Within r2SCAN+rVV10, BaSb2Te4 [Cmcm, No. 63] is found to have a bulk over shear modulus of 2.51, a longitudinal sound speed of 3.25 km/s, a transverse sound speed of 1.66 km/s, a mean sound speed of 1.86 km/s, a Debye temperature of 168 K and a minimum lattice thermal conductivity of 0.34 W/(m K).

Sc4Pt2Cu [R-3m] was studied in DFT-r2SCAN (remark: metallic, and in good metals electrons carry most of the heat), where its bulk over shear modulus equals 3.23, its longitudinal sound speed equals 4.49 km/s, its transverse sound speed equals 2.10 km/s, its mean sound speed equals 2.36 km/s, its Debye temperature equals 262 K and its minimum lattice thermal conductivity equals 0.67 W/(m K).

HfZrNiSi2 [C2/m, No. 12] was studied in DFT-r2SCAN (remark: metallic, and in good metals electrons carry most of the heat), where its bulk over shear modulus equals 1.99, its longitudinal sound speed equals 5.91 km/s, its transverse sound speed equals 3.24 km/s, its mean sound speed equals 3.61 km/s, its Debye temperature equals 429 K and its minimum lattice thermal conductivity equals 1.1 W/(m K).

Within r2SCAN+rVV10, C16H20FeN14S2 [P-1, No. 2] is found to have a bulk over shear modulus of 2.26, a longitudinal sound speed of 4.18 km/s, a transverse sound speed of 2.21 km/s, a mean sound speed of 2.47 km/s, a Debye temperature of 344 K and a minimum lattice thermal conductivity of 1.0 W/(m K).

Rh2AuGa [P4/mmm, No. 123] was studied in DFT-r2SCAN (remark: metallic, and in good metals electrons carry most of the heat), where its bulk over shear modulus equals 2.86, its longitudinal sound speed equals 4.66 km/s, its transverse sound speed equals 2.27 km/s, its mean sound speed equals 2.56 km/s, its Debye temperature equals 311 K and its minimum lattice thermal conductivity equals 0.86 W/(m K).

Within DFT-r2SCAN, Zr3Bi [P2_1/m, No. 11] (remark: metallic, and in good metals electrons carry most of the heat) is found to have a bulk over shear modulus of 2.31, a longitudinal sound speed of 4.07 km/s, a transverse sound speed of 2.13 km/s, a mean sound speed of 2.38 km/s, a Debye temperature of 245 K and a minimum lattice thermal conductivity of 0.55 W/(m K).

Within r2SCAN+U, CoPtO4 [P2_1/c, No. 14] (remark: metallic, and in good metals electrons carry most of the heat) is found to have a bulk over shear modulus of 1.78, a longitudinal sound speed of 6.18 km/s, a transverse sound speed of 3.50 km/s, a mean sound speed of 3.90 km/s, a Debye temperature of 542 K and a minimum lattice thermal conductivity of 1.6 W/(m K).

Within r2SCAN+rVV10, C12H10Eu2O16 [P-1] is found to have a bulk over shear modulus of 2.14, a longitudinal sound speed of 4.94 km/s, a transverse sound speed of 2.65 km/s, a mean sound speed of 2.96 km/s, a Debye temperature of 408 K and a minimum lattice thermal conductivity of 1.2 W/(m K).

Within DFT-r2SCAN, SrAg2Zn9 [R-3m] (remark: metallic, and in good metals electrons carry most of the heat) is found to have a bulk over shear modulus of 2.15, a longitudinal sound speed of 4.14 km/s, a transverse sound speed of 2.22 km/s, a mean sound speed of 2.48 km/s, a Debye temperature of 291 K and a minimum lattice thermal conductivity of 0.74 W/(m K).

YAgTe2O8 [I-4] was studied in DFT-r2SCAN, where its bulk over shear modulus equals 3.03, its longitudinal sound speed equals 4.85 km/s, its transverse sound speed equals 2.32 km/s, its mean sound speed equals 2.61 km/s, its Debye temperature equals 329 K and its minimum lattice thermal conductivity equals 0.95 W/(m K).

PdCr2O6 [Pnnm, No. 58] was studied in r2SCAN+U, where its bulk over shear modulus equals 1.94, its longitudinal sound speed equals 7.21 km/s, its transverse sound speed equals 3.99 km/s, its mean sound speed equals 4.44 km/s, its Debye temperature equals 608 K and its minimum lattice thermal conductivity equals 1.8 W/(m K).

NbIr2Zn [I4/mmm, No. 139] was studied in DFT-r2SCAN (remark: metallic, and in good metals electrons carry most of the heat), where its bulk over shear modulus equals 2.58, its longitudinal sound speed equals 5.11 km/s, its transverse sound speed equals 2.59 km/s, its mean sound speed equals 2.90 km/s, its Debye temperature equals 351 K and its minimum lattice thermal conductivity equals 0.95 W/(m K).

Within r2SCAN+U, lithium cobalt(II) phosphate (LiCoPO4) [Pnma, No. 62] is found to have a bulk over shear modulus of 1.87, a longitudinal sound speed of 6.85 km/s, a transverse sound speed of 3.83 km/s, a mean sound speed of 4.26 km/s, a Debye temperature of 586 K and a minimum lattice thermal conductivity of 1.7 W/(m K).

Within DFT-r2SCAN, Ti3VRu2 [P4/mmm, No. 123] (remark: metallic, and in good metals electrons carry most of the heat) is found to have a bulk over shear modulus of 1.82, a longitudinal sound speed of 6.45 km/s, a transverse sound speed of 3.63 km/s, a mean sound speed of 4.04 km/s, a Debye temperature of 489 K and a minimum lattice thermal conductivity of 1.3 W/(m K).

Ni2CoSe4 [C2/m] was studied in DFT-r2SCAN (remark: metallic, and in good metals electrons carry most of the heat), where its bulk over shear modulus equals 2.08, its longitudinal sound speed equals 4.45 km/s, its transverse sound speed equals 2.41 km/s, its mean sound speed equals 2.69 km/s, its Debye temperature equals 313 K and its minimum lattice thermal conductivity equals 0.79 W/(m K).

Within DFT-r2SCAN, AgMgAlF6 [P-31c] is found to have a bulk over shear modulus of 2.90, a longitudinal sound speed of 4.75 km/s, a transverse sound speed of 2.31 km/s, a mean sound speed of 2.59 km/s, a Debye temperature of 329 K and a minimum lattice thermal conductivity of 0.95 W/(m K).